First-principles data

Within HSE06+SOC, the InP/In0.6875Al0.125Ga0.1875P heterojunction (substrate: InP(001)) is found to have a conduction-band edge of the second layer above that of the first layer of 0.215 eV, a valence-band edge of the first layer above that of the second layer of -0.0494 eV, a calculated band gap of the first layer of 1.38 eV and a calculated band gap of the second layer of 1.55 eV.
Within HSE06+SOC, the Ge/Si heterojunction (substrate: Ge(110)) is found to have a conduction-band edge of the second layer above that of the first layer of -0.447 eV, a valence-band edge of the first layer above that of the second layer of 0.576 eV, a calculated band gap of the first layer of 0.716 eV and a calculated band gap of the second layer of 0.845 eV. As measured, the interface of Ge with Si has a valence band offset of 0.78 eV (Ge's edge is the higher, unstrained, derived from SiGe alloys assuming core levels as reference, spatially resolved EELS). As measured, the interface of Si with Ge has a conduction band offset of 0.15 eV (Si's edge is the higher, 298 K, n-n heterojunction, Ge grown on cleaved Si, current-voltage).